First-principles data

| formula | symmetry | case | theory | remark | top optical phonon [cm⁻¹] | experiment |
|---|---|---|---|---|---|---|
| In₂GaP₃ | Imm2 | - | DFT (PBEsol) | without LO-TO splitting | 361 | - |
| YNbO₄ | Cmmm | at 4.5 GPa | DFT (PBEsol) | without LO-TO splitting | 809 | YNbO4 (M fergusonite (monoclinic), C2/c) at ambient pressure: highest zone-centre phonon = 832 cm⁻¹ (Raman-active modes only, Raman spectroscopy) |
| TaAsCl | - | 2D form, uniaxial strain of +1.6% parallel to the shortest primitive vector | DFT (PBE) | doubtful: the cells may differ in a second way, such as a distortion that only some of them made, so their differences needn't come from the stated change; without LO-TO splitting | 305 | - |
| Pb2ZrSnO6 | P4mm | - | MACE-MPA-0 (machine-learned potential) | without LO-TO splitting | 695 | - |
| ordered Bi₂Se₀.₅S₂.₅ | P2₁/m | - | DFT (PBEsol) | without LO-TO splitting | 280 | - |
| Zr₂CB | P4/mmm | - | MACE-MPA-0 (machine-learned potential) | without LO-TO splitting | 477 | - |
| ordered Zr₀.₂₅Hf₀.₇₅O₂ | P2/m | at the lattice parameters of ZrTi₃O₈ | MACE-MPA-0 (machine-learned potential) | without LO-TO splitting | 841 | - |
| LaAl₂Pb₂ | P3̄m1 | - | SevenNet-l3i5 (machine-learned potential) | without LO-TO splitting | 264 | - |